At the rev-vdW-DF2 level, the reaction AlH(CH3)2F* → AlH(CH3)F* + CH3* on Al/Ir-terminated IrAl(110) (remark: this method puts whole depositions too far uphill; a bond is so stretched that an adsorbate may be little more than its pieces) shows a ΔEr (each adsorbed species calculated separately) of -0.33 eV.

According to ωB97M-V/SMD//B3LYP-D4, Si–O bond cleavage in Si(OSiH3)2F-OSiH3 (SiO2 cluster model) by HF with H3PO4 in aqueous solution (associative route in 1 M pre-associated etchant with 3 extra explicit solvent waters) (remark: this method missed its lab check; the change with temperature is unreliable) has a ΔG‡(80 °C, largest rise from reactants or any earlier minimum) of 72.5 kJ/mol, a per-bond log10 TST rate (rate in s⁻¹) for 1 M preassociated etchant at T = 80 °C of 2.1, a ΔG‡(160 °C, largest rise from reactants or any earlier minimum) of 90.6 kJ/mol and a per-bond log10 TST rate (rate in s⁻¹) for 1 M preassociated etchant at T = 160 °C of 2.0.

According to PW6B95-D3(BJ)//ωB97X-D3(BJ), the reactant complex of the gas-phase insertion NbH3Cp2 + SiH2 → NbH2(SiH3)Cp2 (calculated as a singlet) (remark: not checked against measurements) has an enthalpy change from the free reactants at 298 K of -117.1 kJ/mol.

According to BEEF-vdW on rescaled rev-vdW-DF2 geometries, a substitutional molybdenum impurity on a host site 2.2 Å below the stepped (211) face of rhodium (remark: the same calculation in rev-vdW-DF2 missed its lab check on pure metals) has a Mo_Rh defect formation energy with chemical potentials from solid Mo and solid Rh of -1.10 eV and a segregation energy relative to the equivalent site 4.5 Å below the surface (negative if this site is favored) of -0.30 eV.

According to r2SCAN with a full core hole, an O atom (neighbours Zn at 1.93 Å (which has 4 O), Zn at 1.97 Å (3 O), In at 2.18 Å (5 O), In at 2.34 Å (5 O); 2.77 Å from the defect) at an O vacancy (charge 0; the missing O was bonded to 2 In and 1 Zn; nearest metals Zn at 1.7 Å, In at 1.7 Å, In at 2.1 Å, In at 3.2 Å and In at 3.4 Å) in a-In-Zn-O (cation ratio In:Zn = 1:1) (broadening width 1 eV, energies corrected to reproduce the experimental peak in ZnO) (remark: such values missed their lab check; a learned potential made the glass) has a X-ray absorption onset E_onset at the O K edge (0.25 Mb criterion) of 531.57 eV, a centroid energy of the O K-edge absorption spectrum between 528 and 548 eV of 538.46 eV, an E_peak (O K-edge XAS, peak 1 of 4) of 533.3 eV, an O K-edge photoabsorption peak location (no. 2 of 4) of 535.4 eV, an energy position of peak 3 of 4 in the O K-edge absorption spectrum of 537.7 eV and a photon energy of the 4th of 4 absorption maxima at the oxygen K edge of 543.3 eV.

At the LDA level, layered hexagonal (held flat) Al0.75Sc0.25N with La on 16.7% of the cation sites (clamped to the wurtzite phase's (0001) plane at -1% biaxial strain, one quasi-random Al28Sc12La8N48 cell) (remark: not checked against measurements) shows an energy relative to the wurtzite film of 323.7 meV per formula unit.

According to HSE, interstitial scandium (Sc_i) in Si (charge-state-specific ground-state geometry) (remark: the spin is unsure) has an ε(+2/+1) − E_VBM at ΔV/V = -1.5% (hydrostatic) of 0.529 eV, an ε(+2/+1) − E_VBM at ΔV/V = +1.5% (hydrostatic) of 0.573 eV, an ε(+2/+1) − E_VBM at -2% (001) biaxial strain, lowest-energy orientation of 0.391 eV, an ε(+2/+1) − E_VBM at +2% (001) biaxial strain, lowest-energy orientation of 0.429 eV, a defect level E(+2/+1) − Ev in the most stable orientation, uniaxially stressed along [110] to -1% strain of 0.465 eV and a defect level E(+2/+1) − Ev in the most stable orientation, uniaxially stressed along [110] to +1% strain of 0.511 eV.

At the HSE06-D3//r2SCAN+rVV10 level, C2H2/α-cristobalite SiO2(101), surface groups: 2.4 OSiMe3 nm⁻² + 2.4 OH nm⁻² (non-dissociative adsorption, θ = 0.61 nm⁻²) (remark: not checked against measurements; one of several forms of this termination; at best metastable, as a reacted form is lower in r2SCAN+rVV10) shows an E_ads (negative for stable adsorption) of -0.38 eV.

At the PBEsol on r2SCAN geometries level, an extra Ga atom in amorphous SiO2 of ordinary density, built by bond switching (Fermi level at mid-gap) (remark: not checked against measurements; the glass is a bond-switching model) shows a charge state with the lowest formation energy of 1 e.

According to r²SCAN, a Zn atom (bonded to 4 O; 2.67 Å from the defect) at an O vacancy holding one H (charge +1; as H on metal; the missing O was bonded to 2 Ga and 1 Zn; nearest metals Ga at 1.8 Å, Ga at 2.0 Å, Zn at 2.7 Å, Zn at 2.9 Å and Zn at 3.2 Å) in amorphous InGaZnO4 generated with a cooling rate of 3 K/ps (remark: not checked against measurements; a learned potential made the glass; without the cell's charged background, about 0.2 eV higher per unit of positive charge; with the core hole its sign may differ) has a Zn 1s binding energy shift without final-state effects, relative to the Zn average in the defect-free film of -0.12 eV and a Zn 1s BE shift (initial state only, same atom, defective minus pristine) of 0.26 eV.

At the PBE0-D3(BJ)//ωB97X-D3(BJ) level, the gas-phase dissociative electron attachment e⁻ + MgCp(NHMe) → MgCp⁻ + NHMe (remark: not checked against measurements) shows an Eth (thermochemical, 0 K) of 2.04 eV.

According to ωB97M-V//ωB97X-D3(BJ), the fragmentation of an isolated Cr(PF3)2 molecule into Cr(PF3)⁻ and PF3 upon electron attachment (remark: not checked against measurements) has an Eth (thermochemical, 0 K) of -0.50 eV.

According to r2SCAN ΔSCF, the complex formed by a substitutional silicon dopant and interstitial fluorine (Si_Ge–F_i) in Ge (at the measured lattice, charge -1, atom: Si with 1 F at 1.79 Å and 4 Ge at 2.41 to 2.54 Å, part of the defect) (remark: such values missed their lab check; one k-point can split like atoms by about 0.3 eV; the frozen core may make Si's shifts 10 to 20% too large) has a Si 2p BE shift referenced to the silicon-on-germanium defect with charge 0 of 0.16 eV, a Si 2p BE shift due to initial-state effects, relative to the Si-on-Ge defect at q = 0 of 0.06 eV and a Si 2p XPS shift due to final-state effects (referenced to silicon substituting for germanium in the 0 charge state) of 0.10 eV.

At the B2GP-PLYP-D3(BJ)//ωB97X-D3(BJ) level, the gas-phase dissociation SnMe2(iPr) → SnMe2 + iPr (remark: not checked against measurements) shows a bond dissociation energy (BDE) at 0 K of 1.31 eV.

According to transition-state theory on rev-vdW-DF2//r2SCAN+rVV10, the reaction Hf(OiPr)4 → C12H27HfO4* + H* (by C-H scission; Hf(OiPr)4 = tetraisopropoxohafnium) at a full inhibitor layer of butanethiol (bound by BuSH → C4H9* + S* + ½ H2; 2.7 per nm²) on bare W(110) surface (supercell area 1.48 nm², p_gas = 10 Pa) (remark: not checked against measurements; an unconfirmed saddle; its electronic state is in doubt; with estimated vibrations) has an activation energy for reaction out of the adsorbed state from the Arrhenius equation at 250 °C of 1.24 eV and a log k (base 10, k in s⁻¹) for the surface reaction from the adsorbed state at 250 °C of -2.3.

According to r²SCAN, N-decorated O vacancy near the interface of amorphous Al2O3 on amorphous InGaZnO4 (1.6 angstroms inside the InGaZnO4 (amorphous) from interface 2) (remark: one site in one model; a metastable level in HSE06; the glass itself may hold the carrier; includes a wider rearrangement of the stack; an unsure charge correction; the same calculation in HSE06 missed its lab check) has a (+3/+2) charge transition level above the VBM of amorphous InGaZnO4 of 1.26 eV.

At the rev-vdW-DF2//r2SCAN+rVV10 level, pyridine adsorbed on bare AlN(10-10) (non-dissociative adsorption, θ = 1.08 nm⁻²) (remark: not checked against measurements) shows an E_ads (negative for stable adsorption) of -1.82 eV.

According to r2SCAN+rVV10//rev-vdW-DF2, the CH3O adsorbate on Ru(10-15) (remark: the same calculation in rev-vdW-DF2 missed its lab check) has an E_f [CH4(g)/H2O(g)/H2(g) reference] of -0.05 eV.

At the PBEsol + Landauer transport level, interstitial B at the (211) twin boundary in θ-CuAl2 (2.71 solute atoms per nm²) (remark: the same calculation in r2SCAN missed its lab check on pure metals' clean boundaries; may include another fault beside the boundary; the solute changed the boundary's structure; may not be converged) shows a ΔγGB (specific resistance change from the clean GB) of 0.186 fΩ m², an areal resistance of 1.05 fΩ m², a R̄ of 51.0 % and a Landauer conductance divided by cross-sectional area of 0.4843 ×10¹⁵ S/m².

At the rev-vdW-DF2//r2SCAN+rVV10 level, the reaction N-H* + MoO2Cl2 → N-MoO2Cl* + HCl at a full inhibitor layer of butanoic acid (bound by nPrCOOH + NH2* → C4H7O2* + NH3; 4.3 per nm²), less one molecule per cell, on a-Si3N4 with an areal density of 4.3 per nm² for NH2 and 4.3 per nm² for NH (slab cell with a surface area of 1.16 nm²) (remark: not checked against measurements; its edge-sharing tetrahedra may be unusually reactive; one patch of a glass that a learned potential made; the slab has a lower form) shows a ΔETS (vs. separated reactants) of 0.70 eV, an Ea from the adsorbed state of 1.36 eV, a reaction energy to the adsorbed products, relative to the separated reactants of 0.44 eV and a reaction energy between isolated reactants and isolated products of 0.65 eV.

According to HSE, an N vacancy near the interface of SiO2 on Si3N4 (0.7 Å from interface 1 in a-Si3N4, coordinated by 3 Si) (remark: one site in one model) has a spin-only total magnetic moment of the supercell, charge state -1 of 0.00 μ_B and a shortest Si···Si separation across the vacancy, charge state -1 of 2.37 Å.

According to ωB97M-V/SMD//B3LYP-D4 with 12 explicit outer waters plus a DLPNO-CCSD(T) correction found without them, the formation of [Sn(OH)6]²⁻(aq) and H⁺(aq) from [Sn(OH)5(H2O)]⁻(aq) (remark: the same calculation in ωB97M-V/SMD missed its lab check; the method's mean absolute error on like measurements is 1.9 log units) has a −log Ka at 25 °C of 9.3.

At the transition-state theory on HSE06-D3(BJ)//r2SCAN+rVV10 level, the reaction BH2* → BH* + H* (decomposition of an adsorbed fragment; the group's H moves to a surface Si atom that is three or more bonds from its site, and its B atom bonds to a surface Si atom that is two bonds from its site) at the two atoms of one dimer (Si-BH2 and Si-H) on otherwise clean Si(001)-2×1 with one Ge atom substituted at the nearest equivalent top-layer site that is not bonded to the site (lateral cell area of 2.36 nm²) (remark: r2SCAN+rVV10 missed its lab check on barriers; a bare dimer is flat rather than buckled in some state; a spin crossing wasn't calculated; a structure isn't fully relaxed; the surface rearranged as it relaxed) shows a decadic logarithm of the kinetic constant for passing over the barrier, k in s⁻¹, at 400 °C of -0.7, a decadic logarithm of the kinetic constant for passing over the barrier, k in s⁻¹, at 600 °C of 2.6, a decadic logarithm of the kinetic constant for passing over the barrier, k in s⁻¹, at 800 °C of 4.7 and a decadic logarithm of the kinetic constant for passing over the barrier, k in s⁻¹, at 1000 °C of 6.1.

According to rev-vdW-DF2 on r2SCAN+rVV10 geometries, one HF molecule in carbon-doped oxide (SiCOH) with one CH3 per Si (amorphous Si22C22O33H66 model) (remark: not checked against measurements; the glass is a bond-switching model) has a median over 5 cells of the minimum solution energy (relative to the free gas, negative if bound) of -0.51 eV.

At the r²SCAN level, H at the coincidence-site-lattice interface Ir(111)/bcc Ta(110) (areal solute density 1/0.77 nm⁻², commensurate 6:5 surface cells, θ = 19.5°, ε(Ta) = 0.8%, -1.3%) (remark: not checked against measurements; an idealized interface, with no sites tried inside the Ta) shows a segregation energy at the most stable site, relative to an interstitial site in bulk Ir (negative = favorable segregation) of -1.36 eV.

According to scalar-relativistic LDA, a pair of neutral Be and Ti atoms in vacuum (lowest electronic state found, relative to the separated-atom limit) (remark: not checked against measurements) has an interaction potential at an internuclear distance of 1.3 Å of 4.021 eV, an interaction potential at an internuclear distance of 1.4 Å of 2.651 eV, an interaction potential at an internuclear distance of 1.5 Å of 1.614 eV, an interaction potential at an internuclear distance of 1.6 Å of 0.848 eV, an interaction potential at an internuclear distance of 1.8 Å of -0.429 eV and an interaction potential at an internuclear distance of 2 Å of -1.068 eV.

At the r²SCAN level, interstitial H in a stack of monoclinic HfO2(001) sandwiched between TaC(001) electrodes (interface #1, 1.9 Å from the electrode's outermost atomic layer, 7.5×10¹³/cm²) (remark: one site in one model) shows a Bader electrons gained by the electrode from the defect of -0.45, a shortest bond length of the H atom, to Ta of 1.97 Å and a Bader charge of the H atom of -0.57 e.

According to r2SCAN-D4/SMD//B3LYP-D4 with 12 explicit outer waters, the acid ionization [Si(OH)4](aq) ⇌ H⁺(aq) + [SiO(OH)3]⁻(aq) (remark: the same calculation in ωB97M-V/SMD missed its lab check; the method's mean absolute error on like measurements is 2.6 log units) has a −log Ka at 25 °C of 6.7.

At the harmonic transition-state theory on rev-vdW-DF2 level, the CH3N(a) → CH3(a) + N(a) step on the TiN(100) slab with a terminating layer of N and Ti atoms (remark: this method missed its lab check on barriers) shows a base-10 logarithm of the forward reaction rate constant in s⁻¹ at 200 °C of -14.3, a base-10 logarithm of the forward reaction rate constant in s⁻¹ at 300 °C of -9.6, a base-10 logarithm of the forward reaction rate constant in s⁻¹ at 400 °C of -6.4 and a log10 of the reverse rate constant in s⁻¹ at 300 °C, per site at unit coverages of 0.2.

At the CCSD(T)//ωB97X-D3(BJ) level, the gas-phase ion-pair formation e⁻ + Y(MeCp) → Y⁺ + MeCp⁻ + e⁻ (remark: not checked against measurements; a ground state's spin is unsure) shows an Eth (thermochemical, 0 K) of 8.66 eV.

At the detailed balance with unit sticking on optB88-vdW//rev-vdW-DF2 level, SiH2I2 adsorbed on Ni-terminated δ-Ni2Si(100) (axes b < a < c) (remark: the same calculation in rev-vdW-DF2 missed its lab check on binding energies; an adsorbate has partly split; some starts fell apart, so it may be short-lived) shows a log10 k_des(200 °C) in s⁻¹ of -8.8, a log10 k_des(300 °C) in s⁻¹ of -4.3 and a log10 k_des(400 °C) in s⁻¹ of -1.1.

According to CCSD(T)//ωB97X-D3(BJ), the separation of gas-phase Mo(NH2) into neutral Mo and NH2 fragments (remark: not checked against measurements; a structure keeps a stray imaginary mode) has a bond dissociation energy (BDE) at 0 K of 2.70 eV.